First-principles data

According to DFT-r2SCAN, F₁₂Mo₂NbV (I4/mmm) (remark: not the ground state; doubtful: the cell and its end members may not have kept one structure) has a ΔE_mix vs. P4/mmm VMoF₆ and P4/mmm NbMoF₆ of -53.01 meV per atom.